When ZrVAl (P4mm, No. 99) is calculated with DFT (r2SCAN), the mean interband ε2 from 800 to 2500 nm is 42.
When YAuP2 (P4/nmm, No. 129) is calculated with DFT (r2SCAN), the mean interband ε2 from 800 to 2500 nm is 17.
We ran DFT (r2SCAN) on Nb4GaGe (P4/mcc, No. 124) and found that its mean interband ε2 from 800 to 2500 nm is 38.
When Ba2Au2SnP (P-6m2, No. 187) is calculated with DFT (r2SCAN), the mean interband ε2 from 800 to 2500 nm is 11.
When NbS4I (C2/c, No. 15) is calculated with r²SCAN+rVV10, the mean interband ε2 from 800 to 2500 nm is 1.7.
We ran DFT (r2SCAN) on Ta2Pd9Ag (P4/mmm, No. 123) and found that its mean interband ε2 from 800 to 2500 nm is 26.
When Ca2Mg3Au9 (C222, No. 21) is calculated with DFT (r2SCAN), the mean interband ε2 from 800 to 2500 nm is 35.
We ran DFT (r2SCAN) on Rh2CuIn (P4/mmm) and found that its mean interband ε2 from 800 to 2500 nm is 28.
We ran DFT (r2SCAN) on Ti2PdGe2 (C2/m, No. 12) and found that its mean interband ε2 from 800 to 2500 nm is 36.
We ran DFT (r2SCAN) on Ba2ZnAl4Ge3 (P-4m2, No. 115) and found that its mean interband ε2 from 800 to 2500 nm is 30.
When Ti2Mo2C3 (C2/m, No. 12) is calculated with DFT (r2SCAN), the mean interband ε2 from 800 to 2500 nm is 34.
We ran DFT (r2SCAN) on ZrPd6Zn (P4/mmm, No. 123) and found that its mean interband ε2 from 800 to 2500 nm is 26.
We ran DFT (r2SCAN) on Ca2GeSi2 (C2/m, No. 12) and found that its mean interband ε2 from 800 to 2500 nm is 21.
When Mg2Au8Ge (Immm, No. 71) is calculated with DFT (r2SCAN), the mean interband ε2 from 800 to 2500 nm is 44.
When Na2Pt3In (R-3m, No. 166) is calculated with DFT (r2SCAN), the mean interband ε2 from 800 to 2500 nm is 31.
We ran DFT (r2SCAN) on Ho2ReB6 (Pbam, No. 55) and found that its mean interband ε2 from 800 to 2500 nm is 18.